Cl1 Ni2 Po2 [P3m1] by r²SCAN → calculated band gap 0.00 eV
Ag2 Ge1 Mg1 S4 [I$\bar{4}$] by r2SCAN with independent particles and r2SCAN's gap, at long wavelengths → zero-frequency birefringence at the independent-particle level 0.043, n(0) (IPA) 2.48
Ba1 Cd1 Pb1 [P6$_3$/mmc] by r2SCAN+rVV10 → total magnetic moment per atom 0.00 μB per atom
Al2 Te3 [Imm2] by r²SCAN → volume 32.8 Å3/atom
Li5 Sb4 [Immm] by r2SCAN+rVV10, from the optical spectrum → Drude plasma frequency 6.40 eV
Br3 Cs1 Pd1 [Immm] by r2SCAN+rVV10 → crystal density 4.41 g/cm³, energy above the convex hull of competing phases 109 meV atom⁻¹, E$_{coh}$ 2.94 eV atom⁻¹
Au1 Sr2 [I4/mmm] by phonons alone in r2SCAN, at 300 K → electron λ$_{mfp}$ (300 K, r2SCAN) 10.6 nm
Br6 Ge2 Pb1 [P$\bar{3}$1m] by r2SCAN+rVV10 → formation energy -0.69 eV atom⁻¹
Ga1 Mg1 [Cmcm] by isotropic Eliashberg theory in PBEsol → superconducting transition temperature from isotropic Eliashberg theory 0.3 K
Ba1 Hf1 S3 [Pnma] by r2SCAN+rVV10 → total magnetic moment per atom 0.00 μB per atom
C2 Mg1 N2 S2 [C2/m] by DD-r2SCANH → difference between the lowest direct and fundamental band gaps (E$_{dir}$ − E$_g$) in DD-r2SCANH 0.53 eV
CaLa2Si [Pnma] by GGA-PBE → calculated band gap 0.00 eV
Cd2P2Se6 [R-3] by r²SCAN → CBM effective mass 0.22 mₑ
As1 Br4 K1 [Pnna] by HSE → calculated band gap 3.81 eV
BiZnSeBr3 [P3m1] by r2SCAN+rVV10, averaged at 300 K → direction-averaged hole mass 1.32 mₑ
LuOI [P4/nmm], temperature: 300 by Boltzmann equation in PET-MAD, on a structure that the potential relaxed and DFT didn't → average κ$_L$ at room temperature (MLIP, BTE) 6.10 W/mK, maximum directional lattice thermal conductivity κ$_{lat}$ at room temperature (BTE with MLIP force constants) 8.91 W/mK, smallest eigenvalue of κ$_{lat}$ (ML potential, phonon BTE, T = 300 K) 0.47 W/mK, ratio of largest to smallest principal lattice thermal conductivity at room temperature from the phonon Boltzmann equation with a machine-learnt potential 18.78, average isotopically pure lattice thermal conductivity at room temperature (BTE, machine-learning potential) 6.11 W/mK, mean relative phonon linewidth at room temperature (BTE, machine-learning potential) 1.8 %
In1 S2 Zr1 [P6$_3$/mmc] by r²SCAN → energy above the convex hull of competing phases 25 meV atom⁻¹, Fermi-level density of states 0.44 per eV per atom
chalcopyrite BeGeAs$_2$ by HSE → volume 19.7 Å3/atom
B3 C1 Nb5 [Cmcm] by r²SCAN → formation energy -0.69 eV atom⁻¹
O3 P2 S2 [C2] by r2SCAN+rVV10 → total magnetic moment per atom 0.00 μB per atom
Be1 Cu1 Pd1 Pt1 [P4/nmm] by r²SCAN → r2SCAN resistivity of a square wire of width 8 nm at room temperature 19.6 μΩ·cm
Cl1 F6 H1 K2 [C2/m] by HSE → ε$_∞$ 2.02, minimum optical phonon frequency at q = 0 51 cm⁻¹, highest zone-centre phonon wavenumber with the longitudinal-optical (LO) correction 1618 cm⁻¹
Ag2 Ca2 Sn2 Te5 [P3m1] by r²SCAN (remark: without LO-TO splitting) → highest optical phonon frequency at Γ 214 cm⁻¹
Lu1 Pd1 Zn1 [Pnma] by r2SCAN+rVV10 → formation energy -0.77 eV atom⁻¹
cubic perovskite SrPdH$_3$ by HSE → formation energy -0.56 eV atom⁻¹
La2Sc2Pb2C [I4/mmm] by DFT-LDA → total magnetic moment per atom 0.00 μB per atom
Be1 Cu2 Se4 Si1 [I$\bar{4}$2m] by r²SCAN → crystal density 5.06 g/cm³, E$_{coh}$ 3.77 eV atom⁻¹
Ba1 H6 K1 Sc1 [F$\bar{4}$3m] by r2SCAN+rVV10 → crystal density 2.61 g/cm³, energy above the convex hull of competing phases 142 meV atom⁻¹, E$_{coh}$ 2.80 eV atom⁻¹
Ca1 Cl2 [Fm$\bar{3}$m] by r2SCAN+rVV10 → formation energy -2.77 eV atom⁻¹ [observed: Ca1 Cl2 (Pnnm): formation enthalpy -795.8 kJ/mol, or -2.749 eV/atom]
zinc-blende BePo by r²SCAN → total magnetic moment per atom 0.00 μB per atom
C1 Ca1 N2 [R$\bar{3}$m] by r²SCAN → DOS effective mass of electrons m$_{de}$ 0.632 mₑ, lightest principal electron mass 0.515 mₑ, heaviest principal electron mass 0.982 mₑ, smallest direct gap between the first and second conduction bands near the band edge 2.67 eV, hole density-of-states effective mass 1.975 mₑ, smallest principal effective mass of holes 0.605 mₑ
α-CdUO$_4$, temperature: 600, doping: 20 by a constant relaxation time in r2SCAN with spin-orbit coupling → thermopower at 600 K for electron doping of 10²⁰ cm⁻³ within the constant scattering time approximation -463 μV/K, CRTA Seebeck coefficient α at a p-type carrier density of 10²⁰ cm⁻³ and 600 K 392 μV/K